Computed values

formula	symmetry	functional	nearest neighbours (V–W) [Å]	nearest neighbours (Ti–W) [Å]
TiV4W5	P4/mmm	DFT (r2SCAN)	2.64	2.75